First-principles data

[PBE+D3(BJ)] fcc Ca, -4.5% (001) biaxial strain: basal-plane resistivity scaling figure of merit (ρ_0λ) = 13.35 10⁻¹⁶ Ω m², ρλ along the c-axis = 14.04 10⁻¹⁶ Ω m², elastic strain energy = 12.05 meV/atom, direction-averaged in-plane stress σ_ip (positive for tension) = -1.173 GPa
[PBEsol] L10 ZnPt [#123]: basal-plane resistivity scaling figure of merit (ρ_0λ) = 12.84 10⁻¹⁶ Ω m², ρλ along the c-axis = 7.874 10⁻¹⁶ Ω m²